{"formula": "uncovered (111) face of CoSi₂ with a terminal silicon–cobalt–silicon trilayer", "case": "Cl atom (bonded to Ti; Cl-Ti 2.24 Å) of intact adsorbed TiCl4, surface coverage 0.91 nm⁻²", "xc": "RPBE ΔSCF on r2SCAN+rVV10 geometries", "remark": "not checked against measurements; at best metastable, as a reacted form is lower", "core-level Cl 2p3/2 binding-energy shift (relative to Cl bonded to Ti in gaseous TiCl4, after adding the adsorbate-free surface's work function) [eV]": -2.94}
{"formula": "reaction Mo((CH3)3CN)2Cl2(g) + 2 HCHO(g) → Mo(s) + 3/2 CH3C(CH2)CH3(g) + 2 HCN(g) + 2 CO(g) + 3 H2(g) + 2 HCl(g)", "xc": "CCSD(T) with measured sublimation enthalpies", "reaction enthalpy at 298 K [eV]": 4.21}
{"formula": "tetragonal (P42/nmc) HfO2 with Sr on 6.25% of the cation sites and compensating vacancies on 3.12% of the O sites", "case": "stress-free, one quasi-random Hf30Sr2O62 cell", "xc": "DFT-LDA", "remark": "not checked against measurements; the tetragonal cell is distorted, and is tetragonal only on average", "shortest edge of the pseudocubic cell [Å]": 5.049, "middle edge of the pseudocubic cell [Å]": 5.061, "longest edge of the pseudocubic cell [Å]": 5.096}
{"formula": "In-Ga-Zn oxide (amorphous, 1:2:1 metal atomic ratio)", "case": "Ga atom (bonded to 5 O; 2.51 Å from the defect) at interstitial H (charge -1; as a hydroxyl; nearest metals Ga at 2.5 Å, Ga at 2.6 Å, Zn at 2.6 Å, In at 2.8 Å and Ga at 2.8 Å)", "xc": "r²SCAN", "remark": "not checked against measurements; a learned potential made the glass; it may ionize in a larger cell; metals trap two of the electrons, and in HSE06 such forms are almost never as stable as charge +1; without the cell's charged background, about 0.2 eV higher per unit of positive charge; with the core hole its sign may differ", "initial-state Ga 1s binding-energy shift (relative to its element's mean in the defect-free film) [eV]": -0.01, "initial-state Ga 1s binding-energy shift (relative to the same atom without the defect) [eV]": 0.07}
{"formula": "surface reaction SiH₃OC(CH₃)(CHC(CH₃)(O))_ads → acac_ads + SiH₃_ads on Rh(111)", "case": "acac: acetylacetonate", "xc": "harmonic transition-state theory on optB88-vdW//rev-vdW-DF2", "remark": "the same calculation in rev-vdW-DF2 missed its lab check on barriers; a lower, chelated state may have been missed; the barrier may be far too high, as the path may not begin at the reactant's lowest pose; it probably has a faster way to split; no saddle was found on the path; a reactant or product has no intact minimum; further bonds break past the saddle", "log10 of the forward rate constant in s⁻¹ (200 °C)": 5.2, "log10 of the forward rate constant in s⁻¹ (300 °C)": 6.9, "log10 of the forward rate constant in s⁻¹ (400 °C)": 8.1}
{"formula": "a-SiN:H ([H] = 20 at.%, cell composition Si₄₄N₆₂H₂₆)", "case": "reaction Si-H + H2O → Si-OH + H2 of one molecule with one Si-H bond, at one 1.48 Å bond picked as typical, with the attacked Si bonded to H at 1.48, N at 1.73, N at 1.74 and N at 1.81 Å, and the leaving H to 1 Si, with the molecule beside it, before it reacts", "xc": "r2SCAN+rVV10", "remark": "the glass is a bond-switching model", "Bader charge of the attacked Si [e]": 2.97, "Bader charge of the leaving H [e]": -0.68, "Bader charge of the molecule's O [e]": -1.31, "Bader charge of the transferred H [e]": 0.61}
{"formula": "non-crystalline TiO₂ with 4.1 surface OH groups per square nanometer", "case": "reaction O-H* + Hf(NMe2)4 → O-Hf(NMe2)3* + HNMe2 (Hf(NMe2)4 = tetrakis(dimethylamido)hafnium), 1.46 nm² surface unit cell", "xc": "rev-vdW-DF2//r2SCAN+rVV10", "remark": "r2SCAN+rVV10 missed its lab check on barriers; one patch of a glass that a learned potential made", "activation barrier (from the adsorbed state) [eV]": 0.24, "transition-state energy (relative to the separated reactants) [eV]": -1.77}
{"formula": "gas-phase ion-pair formation e⁻ + ZrCl3(NHtBu) → ZrCl3⁻ + NHtBu⁺ (rearranged) + e⁻", "xc": "r2SCAN-D4//ωB97X-D3(BJ)", "remark": "not checked against measurements; a ground state's spin is unsure", "thermochemical threshold energy at 0 K [eV]": 7.76}
{"formula": "ordered Hf₀.₅Zr₀.₅O₂", "sg": "Cmmm, #65", "case": "point defect Fe_Zr", "xc": "HSE", "remark": "this charge state isn't settled", "distance from the Fe atom to its nearest neighbour, O (charge +2) [Å]": 1.83, "displacement of the Fe atom from the lattice site (charge +2) [Å]": 0.14, "distance from the Fe atom to its nearest neighbour, O (charge +1) [Å]": 1.88, "displacement of the Fe atom from the lattice site (charge +1) [Å]": 0.00, "distance from the Fe atom to its nearest neighbour, O (charge 0) [Å]": 1.90, "displacement of the Fe atom from the lattice site (charge 0) [Å]": 0.01}
{"formula": "AlN", "case": "C_N-V_N complex, charge +3, spin 1/2, about Cs symmetry, nucleus: Al with 2 N at 1.80 Å and 1 C at 1.89 Å, 1.89 Å from the atom with the most spin", "xc": "HSE", "remark": "the isotropic part lacks core polarization", "principal ²⁷Al hyperfine value (smallest in size) [MHz]": -40.1, "principal ²⁷Al hyperfine value (middle in size) [MHz]": -41.8, "principal ²⁷Al hyperfine value (largest in size) [MHz]": -45.0}
{"formula": "gas-phase dissociation TiF2(NMe2) → TiF2 + NMe2", "xc": "B2GP-PLYP-D3(BJ)//ωB97X-D3(BJ)", "remark": "not checked against measurements", "bond dissociation energy at 0 K [eV]": 3.72}
{"formula": "gas-phase fragmentation of the TaF₃(NH₂)⁻ anion to TaF₃⁻ and neutral NH₂", "xc": "ωB97M-V//ωB97X-D3(BJ)", "remark": "not checked against measurements", "dissociation energy at 0 K [eV]": 4.44}